First-principles data

Formula & Symmetry & Case & Theory & Remark & Mean electron mass [electron masses] \\
\hline
SiH₈ & No. 119 & under 1 GPa pressure & r2SCAN+D3(BJ) & doubtful & 0.72 \\